Calculations on KTl2BrF2 (P21/m) with r2SCAN+rVV10 yield a principal component of the electric field gradient at the potassium site of 1.55 ×10²¹ V/m², a quadrupole asymmetry parameter for potassium of 0.17, an absolute value of eQV_zz/h at the potassium nucleus of 2.27 MHz, a highest NQR transition frequency for K of 1.14 MHz, a principal component of the electric field gradient at the bromine site of 6.64 ×10²¹ V/m² and a quadrupole asymmetry parameter for bromine of 0.31. Calculations on YCrC₂ (P6₃/mmc) with r2SCAN meta-GGA yield a principal component of the electric field gradient at the carbon site of -0.22 ×10²¹ V/m² and a quadrupole asymmetry parameter for carbon of 0.36. With r2SCAN meta-GGA, we obtain for Cs₃NaZn₂H₈ (P3̄m1) a principal component of the electric field gradient at the sodium site of 0.107 ×10²¹ V/m², a quadrupole asymmetry parameter for sodium of 0.00, an absolute value of eQV_zz/h at the sodium nucleus of 0.270 MHz, a highest NQR transition frequency for Na of 0.135 MHz, a principal component of the electric field gradient at the zinc site of -2.85 ×10²¹ V/m² and a quadrupole asymmetry parameter for zinc of 0.00. Calculations on CaNbF₇ (P2₁/m) with r2SCAN meta-GGA yield a principal component of the electric field gradient at the calcium site of -0.91 ×10²¹ V/m², a quadrupole asymmetry parameter for calcium of 0.29, an absolute value of eQV_zz/h at the calcium nucleus of 0.895 MHz, a highest NQR transition frequency for Ca of 0.190 MHz, a principal component of the electric field gradient at the niobium site of -3.36 ×10²¹ V/m² and a quadrupole asymmetry parameter for niobium of 0.18. With r2SCAN meta-GGA, we obtain for Sc₃Cu₂Al₇ (R3̄m) a principal component of the electric field gradient at the copper site of -0.55 ×10²¹ V/m², a quadrupole asymmetry parameter for copper of 0.00, an absolute value of eQV_zz/h at the copper nucleus of 2.94 MHz and a highest NQR transition frequency for Cu of 1.47 MHz. With r2SCAN meta-GGA, we obtain for K3ScGe2O7 (P63/mmc) a principal component of the electric field gradient at the scandium site of -0.49 ×10²¹ V/m², a quadrupole asymmetry parameter for scandium of 0.00, an absolute value of eQV_zz/h at the scandium nucleus of 2.63 MHz, a highest NQR transition frequency for Sc of 0.563 MHz, a principal component of the electric field gradient at the germanium site of 7.45 ×10²¹ V/m² and a quadrupole asymmetry parameter for germanium of 0.00. With r2SCAN meta-GGA, we obtain for URu2Zn (P4/mmm) a principal component of the electric field gradient at the ruthenium site of -9.82 ×10²¹ V/m², a quadrupole asymmetry parameter for ruthenium of 0.22, an absolute value of eQV_zz/h at the ruthenium nucleus of 109 MHz, a highest NQR transition frequency for Ru of 32.5 MHz, a principal component of the electric field gradient at the zinc site of -0.23 ×10²¹ V/m² and a quadrupole asymmetry parameter for zinc of 0.00. With r2SCAN meta-GGA, we obtain for Li₃Cr₂TiSe₆ (C2/m) a principal component of the electric field gradient at the chromium site of 0.76 ×10²¹ V/m², a quadrupole asymmetry parameter for chromium of 0.72, an absolute value of eQV_zz/h at the chromium nucleus of 2.74 MHz, a highest NQR transition frequency for Cr of 1.48 MHz, a principal component of the electric field gradient at the titanium site of 6.64 ×10²¹ V/m² and a quadrupole asymmetry parameter for titanium of 0.01. Calculations on SnS₂ (Ibam) with r2SCAN+rVV10 yield a principal component of the electric field gradient at the tin site of -6.69 ×10²¹ V/m², a quadrupole asymmetry parameter for tin of 0.82, a principal component of the electric field gradient at the sulfur site of -16.5 ×10²¹ V/m², a quadrupole asymmetry parameter for sulfur of 0.48, an absolute value of eQV_zz/h at the sulfur nucleus of 27.7 MHz and a highest NQR transition frequency for S of 14.4 MHz. Calculations on CaGeBi (Cmcm) with r2SCAN+rVV10 yield a principal component of the electric field gradient at the calcium site of 0.84 ×10²¹ V/m², a quadrupole asymmetry parameter for calcium of 0.85, an absolute value of eQV_zz/h at the calcium nucleus of 0.831 MHz, a highest NQR transition frequency for Ca of 0.164 MHz, a principal component of the electric field gradient at the germanium site of -11.7 ×10²¹ V/m² and a quadrupole asymmetry parameter for germanium of 0.82. With r2SCAN meta-GGA, we obtain for Ag₂ZnSiO₄ (I4̄) a principal component of the electric field gradient at the oxygen site of 4.52 ×10²¹ V/m², a quadrupole asymmetry parameter for oxygen of 0.62, an absolute value of eQV_zz/h at the oxygen nucleus of 2.80 MHz and a highest NQR transition frequency for O of 0.789 MHz. With r2SCAN+rVV10, we obtain for C₂₂H₁₆AgN₂O₈S₈ (P1̄) a principal component of the electric field gradient at the silver site of -37.5 ×10²¹ V/m², a quadrupole asymmetry parameter for silver of 0.06, a principal component of the electric field gradient at the nitrogen site of -9.27 ×10²¹ V/m², a quadrupole asymmetry parameter for nitrogen of 0.04, an absolute value of eQV_zz/h at the nitrogen nucleus of 4.58 MHz and a highest NQR transition frequency for N of 3.48 MHz. Calculations on SrPb₂Sb₂ (R3̄m) with r2SCAN+rVV10 yield a principal component of the electric field gradient at the strontium site of 0.53 ×10²¹ V/m², a quadrupole asymmetry parameter for strontium of 0.00, an absolute value of eQV_zz/h at the strontium nucleus of 3.90 MHz, a highest NQR transition frequency for Sr of 0.650 MHz, a principal component of the electric field gradient at the lead site of -3.75 ×10²¹ V/m² and a quadrupole asymmetry parameter for lead of 0.00. Calculations on Sr₂Pd₆ZnB (R3̄m) with r2SCAN meta-GGA yield a principal component of the electric field gradient at the boron site of -0.27 ×10²¹ V/m², a quadrupole asymmetry parameter for boron of 0.00, an absolute value of eQV_zz/h at the boron nucleus of 0.262 MHz and a highest NQR transition frequency for B of 0.131 MHz. Calculations on YRhSb₂ (P4/nmm) with r2SCAN meta-GGA yield a principal component of the electric field gradient at the yttrium site of -2.63 ×10²¹ V/m², a quadrupole asymmetry parameter for yttrium of 0.00, a principal component of the electric field gradient at the rhodium site of -0.48 ×10²¹ V/m² and a quadrupole asymmetry parameter for rhodium of 0.00. Calculations on Sr₂LaPaBi₄ (P2/m) with r2SCAN+rVV10 yield a principal component of the electric field gradient at the lanthanum site of 1.95 ×10²¹ V/m², a quadrupole asymmetry parameter for lanthanum of 0.34, an absolute value of eQV_zz/h at the lanthanum nucleus of 9.69 MHz and a highest NQR transition frequency for La of 2.05 MHz. With r2SCAN meta-GGA, we obtain for ScAgIn (P6₃/mmc) a principal component of the electric field gradient at the scandium site of -2.58 ×10²¹ V/m², a quadrupole asymmetry parameter for scandium of 0.00, an absolute value of eQV_zz/h at the scandium nucleus of 13.7 MHz, a highest NQR transition frequency for Sc of 2.95 MHz, a principal component of the electric field gradient at the silver site of 8.26 ×10²¹ V/m² and a quadrupole asymmetry parameter for silver of 0.00. With r2SCAN+rVV10, we obtain for C₁₇H₂₃Cl₂N₃O₂Zn (P1) a principal component of the electric field gradient at the zinc site of 3.46 ×10²¹ V/m², a quadrupole asymmetry parameter for zinc of 0.49, an absolute value of eQV_zz/h at the zinc nucleus of 10.2 MHz and a highest NQR transition frequency for Zn of 2.94 MHz. With r2SCAN meta-GGA, we obtain for Cs₃NbF₆ (P1̄) a principal component of the electric field gradient at the niobium site of -11.7 ×10²¹ V/m², a quadrupole asymmetry parameter for niobium of 0.15, an absolute value of eQV_zz/h at the niobium nucleus of 90.2 MHz and a highest NQR transition frequency for Nb of 15.0 MHz. With r2SCAN+rVV10, we obtain for C₈H₂₄As₆BiN₂RbS₁₂ (R3̄) a principal component of the electric field gradient at the rubidium site of -8.03 ×10²¹ V/m², a quadrupole asymmetry parameter for rubidium of 0.00, an absolute value of eQV_zz/h at the rubidium nucleus of 25.9 MHz, a highest NQR transition frequency for Rb of 13.0 MHz, a principal component of the electric field gradient at the bismuth site of 2.97 ×10²¹ V/m² and a quadrupole asymmetry parameter for bismuth of 0.00. With r2SCAN meta-GGA, we obtain for WMoMn₂P₄ (P6̄m2) a principal component of the electric field gradient at the tungsten site of -10.4 ×10²¹ V/m², a quadrupole asymmetry parameter for tungsten of 0.00, a principal component of the electric field gradient at the molybdenum site of -3.00 ×10²¹ V/m², a quadrupole asymmetry parameter for molybdenum of 0.00, an absolute value of eQV_zz/h at the molybdenum nucleus of 1.60 MHz and a highest NQR transition frequency for Mo of 0.479 MHz. With r2SCAN meta-GGA, we obtain for W₇Cr (R3̄m) a principal component of the electric field gradient at the chromium site of 0.84 ×10²¹ V/m², a quadrupole asymmetry parameter for chromium of 0.00, an absolute value of eQV_zz/h at the chromium nucleus of 3.05 MHz and a highest NQR transition frequency for Cr of 1.53 MHz. Calculations on CuCo₄S₈ (F4̄3m) with r2SCAN meta-GGA yield a principal component of the electric field gradient at the copper site of 0.00 ×10²¹ V/m², a principal component of the electric field gradient at the cobalt site of -1.63 ×10²¹ V/m², a quadrupole asymmetry parameter for cobalt of 0.00, an absolute value of eQV_zz/h at the cobalt nucleus of 16.5 MHz and a highest NQR transition frequency for Co of 3.55 MHz. With r2SCAN meta-GGA, we obtain for Sr₃AlSbO₇ (I4mm) a principal component of the electric field gradient at the aluminum site of 1.07 ×10²¹ V/m², a quadrupole asymmetry parameter for aluminum of 0.00, an absolute value of eQV_zz/h at the aluminum nucleus of 3.79 MHz, a highest NQR transition frequency for Al of 1.14 MHz, a principal component of the electric field gradient at the antimony site of -14.3 ×10²¹ V/m² and a quadrupole asymmetry parameter for antimony of 0.00.